At the r²SCAN level, Li2CeS3 (space group C2/m) shows a hole effective mass at 2° from [101] of 1.8 mₑ, a [10−1] hole mass of 2.2 mₑ and a b-axis hole effective mass of 2.7 mₑ. According to r2SCAN+rVV10, K2NaCaBr5 (space group Cmc2_1, no. 36) has an effective hole mass parallel to a of 4.9 mₑ, a c-axis hole effective mass of 12 mₑ and a b-axis hole effective mass of 30 mₑ. According to r²SCAN, Cs2BaBe2F8 (space group R-3m, no. 166) has an ab-plane hole mass of 43 mₑ. At the r2SCAN+rVV10 level, C18H20N4O6 (space group P-1, no. 2) shows an effective mass of holes at 14° to the b-axis of 4.1 mₑ and a hole effective mass at 4° from [111] of 12 mₑ.